Calculated properties

Crystal & Symmetry & Case & Theory & Remark & Isotropic hyperfine coupling constant a$_{iso}$ for ¹¹⁵In [MHz] & ¹¹⁵In anisotropic HF coupling A$_{aniso}$ (A∥ = A$_{iso}$ + 2A_aniso) [MHz] \\
\hline
bixbyite indium sesquioxide & - & Ru$_\text{In}$ center, charge +1, spin 1, on the In site with 6 O at a mean 2.18 Å, about Ci symmetry, nucleus: In with 6 O at 2.12 to 2.29 Å, 3.34 Å from the atom with the most spin, mean of 2 alike & PBEsol on HSE06 geometries & the isotropic part lacks core polarization & 110 & 3.81 \\
m-hafnium dioxide & - & (In$_\text{Hf}$–Ta$_\text{Hf}$) defect complex, charge +1, spin 1/2, about C1 symmetry, nucleus: In with 7 O at 2.11 to 2.37 Å, part of the defect, 2.2 Å from the atom with the most spin & PBEsol on HSE06 geometries & the isotropic part lacks core polarization & -68.7 & -1.11 \\
zinc-blende indium(III) phosphide & No. 216 & (N$_\text{P}$–V$_\text{P}$) defect complex, charge 0, spin 1/2, about C1 symmetry, nucleus: In with 3 P at 2.58 to 2.66 Å and 1 In at 3.24 Å, 4.24 Å from the atom with the most spin & PBEsol on HSE06 geometries & this charge is never the stable one; the isotropic part lacks core polarization & 651 & 15.8 \\
InGaZnO4 & P2/m & interstitial N, Ga and Zn ordered in rows, charge 0, spin 1/2, about Cs symmetry, nucleus: In with 6 O at 2.11 to 2.26 Å, 2.93 Å from the atom with the most spin, mean of 2 alike & r²SCAN on HSE06 geometries & the isotropic part lacks core polarization & 151 & 8.09 \\